Cu2CdSiSe2Te2 [C2, No. 5], Sb incorporated on the Si sublattice (SbSi), site fraction 1/5 by DSH -> max. atomic spin moment m_s 0.143 Bohr magnetons
InCrS3 [Cmc2_1, No. 36], 2D form, N = 2 layers by r2SCAN+rVV10 -> max. atomic spin moment m_s 2.930 Bohr magnetons
Na2H4NiSe2O10 [P-1, No. 2] by TM -> max. atomic spin moment m_s 1.678 Bohr magnetons
zircon-type GdVO4 by r²SCAN -> max. atomic spin moment m_s 6.879 Bohr magnetons
Cd2MnHgTe4 [Pmm2, No. 25] by LDA -> max. atomic spin moment m_s 4.619 Bohr magnetons
delafossite AgAlO2 [R-3m, No. 166], Ta incorporated on the Ag sublattice (TaAg), site fraction 1/7 by MS0 (remark: doubtful: differences from other cells or methods may come from unequal k-meshes, smearings or other settings) -> max. atomic spin moment m_s 0.986 Bohr magnetons
Ba2NCl [R-3m], O substituting for Cl, 25% O by optB88-vdW (remark: doubtful: differences from other cells or methods may come from unequal k-meshes, smearings or other settings) -> max. atomic spin moment m_s 0.418 Bohr magnetons
Nb2FePtSn2 [Fdd2, No. 43], Tl incorporated on the Sn sublattice (TlSn), site fraction 1/8 by TASK -> max. atomic spin moment m_s 1.963 Bohr magnetons
ZrVO4 [P2/c, No. 13] by N12 -> max. atomic spin moment m_s 0.929 Bohr magnetons
MgMn2O4 [Fddd, No. 70] by BLYP -> max. atomic spin moment m_s 3.414 Bohr magnetons
RbCrSe2 [R-3m, No. 166] by r²SCAN -> max. atomic spin moment m_s 3.143 Bohr magnetons
MgV2Cl6 [C2/m, No. 12], 2D form, N = 2 layers by r²SCAN (remark: not the ground state) -> max. atomic spin moment m_s 2.624 Bohr magnetons
Cr2HfZrN4 [R3m, No. 160] by HSE06 -> max. atomic spin moment m_s 2.524 Bohr magnetons
(100) beta-RbCrCl3 surface, slab thickness = 18.0 Å by HISS (remark: not the ground state) -> max. atomic spin moment m_s 3.633 Bohr magnetons
Fe3GaSn2 [P6/mmm, No. 191] by r2SCAN+rVV10 -> max. atomic spin moment m_s 2.523 Bohr magnetons
Cd18SnSe17 [R3m, No. 160] by r²SCAN -> max. atomic spin moment m_s 0.501 Bohr magnetons